r2SCAN+rVV10 gives KCa2YBr8 [P2/m] a ΔE(VB1–VB2) of 0.09 eV.

r²SCAN predicts that RbLi2Mg2F7 [I4/mmm, #139] has a ΔE(VB1–VB2) of 0.00 eV.

r²SCAN predicts that Li8PbO6 [R-3, #148] has a ΔE(VB1–VB2) of 0.00 eV.

r²SCAN gives K2Tl2PtO6 [C2/m, #12] a ΔE(VB1–VB2) of 0.02 eV.

r2SCAN+rVV10 gives Fr2SnAt2Cl2 [I4/mmm, #139] a ΔE(VB1–VB2) of 1.13 eV.

r2SCAN+rVV10 predicts that LaYS3 [P21/m, #11] has a ΔE(VB1–VB2) of 0.41 eV.

r2SCAN+rVV10 gives RbNaAgP [P21/m, #11] a ΔE(VB1–VB2) of 0.00 eV.

r2SCAN+rVV10 gives BPBr6 [Pnma, #62] a ΔE(VB1–VB2) of 0.00 eV.

r2SCAN+rVV10 gives RbK2AgO [P4/mmm, #123] a ΔE(VB1–VB2) of 0.05 eV.

r2SCAN+rVV10 predicts that Cs2LiGeCl5 [Cmc21] has a ΔE(VB1–VB2) of 0.00 eV.

r²SCAN gives CaCu2S2 [I41/amd, #141] a ΔE(VB1–VB2) of 0.00 eV.

r2SCAN+rVV10 predicts that ordered Hg0.5Cd0.5Te [Pmn21, #31] has a ΔE(VB1–VB2) of 0.00 eV.

r2SCAN+rVV10 gives C11H12ClN3S2 [P-1, #2] a ΔE(VB1–VB2) of 0.10 eV.

r²SCAN gives apatite-type Pb5V3O12F a ΔE(VB1–VB2) of 0.00 eV.

r²SCAN predicts that RbMgBe3F9 [P-6c2] has a ΔE(VB1–VB2) of 0.00 eV.

r2SCAN+rVV10 gives YInSn2Br8 [P2/m, #10] a ΔE(VB1–VB2) of 0.85 eV.

r2SCAN+rVV10 predicts that BaSrNCl [R-3m, #166] has a ΔE(VB1–VB2) of 0.01 eV.

r2SCAN+rVV10 gives CaAl4Se7 [Pmn21, #31] a ΔE(VB1–VB2) of 0.00 eV.

r²SCAN gives K2TaSbO6 [Fm-3m, #225] a ΔE(VB1–VB2) of 0.00 eV.

r²SCAN predicts that ZnHfN2 [I41/amd] has a ΔE(VB1–VB2) of 0.00 eV.

r²SCAN gives Hf2(PO4)2(SO4) [Cc, #9] a ΔE(VB1–VB2) of 0.05 eV.

r²SCAN gives RbScF4 [Cmcm, #63] a ΔE(VB1–VB2) of 0.09 eV.

r²SCAN predicts that LaAg(SeO4)2 [P-3m1, #164] has a ΔE(VB1–VB2) of 0.00 eV.

r2SCAN+rVV10 gives GeSeBr [C2/m, #12] a ΔE(VB1–VB2) of 0.71 eV.